With DFT (r2SCAN), we obtain for LuWF6 [Fm-3m] a volume per atom of 18.1 Å³/atom.

With DFT (PBEsol), we obtain for CaPd2Sb [R-3m] a bulk elastic modulus of 58 GPa.

With DFT (PBEsol), we obtain for rhombohedral O2 Rb1 Y1 [R-3m] a volume per atom of 19.2 Å³/atom.

Calculations on Li2BaCdSb2 [C2/m] with MS0 (remark: doubtful: it relaxed to a cell whose proportions differ from the given one's by over 8%) yield a formation energy from the elements of -0.70 eV atom⁻¹.

With HSEsol, we obtain for rhombohedral Ag1 In1 Se2 [R-3m] (+0.75% uniaxial strain along [1-100]) a strain-induced change in total energy of -1.562 meV per atom and a longitudinal stress in uniaxial tension (+) or compression (−) of -0.129 GPa.

Calculations on tetragonal O5 S1 W2 [P4mm] (+1% biaxial strain in the (110) plane) with DFT (r2SCAN) (remark: without LO-TO splitting) yield a highest Γ-point phonon frequency of 1048 cm-1.

With r2SCAN+D3(BJ), we obtain for Al4TeSeS2Br4 [P1] a hole effective mass (harmonic mean over directions) of 1.301 m0, a highest Γ-point phonon frequency of the simulation cell of 495.4 cm-1 and an alloy formation enthalpy from the P-1 parent compounds Al2SeSBr2 and Al2TeSBr2 of 4.770 meV per atom.

Experimentally, CdSe (P63mc) at ambient pressure has a band gap of 1.7 eV (bulk). With TASK, we obtain for wurtzite CdSe [P63mc] (at 1 GPa) a calculated bandgap energy of 2.06 eV.

With DFT (r2SCAN), we obtain for HfNbTi2N2 [Pm] (on the lattice of HfZrTi2N2) a D(E) averaged from about 0.2 eV below to about 0.2 eV above E_F of 0.459 states/eV per atom, a polarization-averaged intraband plasma energy of 3.291 eV and an orientation-averaged ρλ product of 17.56 10⁻¹⁶ Ω m².

Calculations on monoclinic Br4 In1 K2 Tl1 [P2/m] with GW (G₀W₀@r2SCAN) yield a calculated lowest direct bandgap of 4.635 eV.

Calculations on tetragonal As2 Cr3 O2 Sr2 [I-4m2] (at 4 GPa) with mBEEF yield a volume per atom of 16.3 Å³/atom.

With DFT (r2SCAN), we obtain for tetragonal Ga1 Hf2 Zr3 [P4/mmm] a formation energy from the elements of -0.16 eV atom⁻¹.